At the r2SCAN+SOC level, In3AlNAs3 (space group P3m1) shows a calculated energy gap of 0.00 eV.

According to PBEsol+D3(BJ), cubic Cs2KAsF6 (space group Fm-3m) has an incompressibility of 43 GPa.

According to SevenNet-l3i5 (machine-learned potential), monoclinic BaSbO3 (space group C2/m) has a frequency of the lowest Γ-point optical mode (negative values denote imaginary frequencies) of 28.30 cm-1.

According to vdW-DF3-opt1, tetragonal Ag2CuRu2 (space group I4/mmm) has an enthalpy of formation of 0.24 eV atom⁻¹.